DFT results

r2SCAN+rVV10 run on Na4HgSe3 (Cc) finished: theoretical minimum direct band gap with spin-orbit coupling = 1.61 eV
DFT-r2SCAN run on Ni4GeSi (P4mm) finished: volume = 11.7 Å³ per atom
DFT-r2SCAN run on Pd2Pt3Ga (C2/m) finished: interband contribution to ε2 at 0.5 eV = 119, interband contribution to ε2 at 0.75 eV = 66, interband contribution to ε2 at 1 eV = 46, interband contribution to ε2 at 1.25 eV = 37, interband contribution to ε2 at 1.5 eV = 31, interband contribution to ε2 at 2 eV = 21
DFT-r2SCAN run on CdSiN2 (Pna2_1) finished: Cd-site Vzz = 5.20 ×10²¹ V/m², quadrupole asymmetry parameter for cadmium = 0.97, Si-site Vzz = 0.50 ×10²¹ V/m², quadrupole asymmetry parameter for silicon = 0.36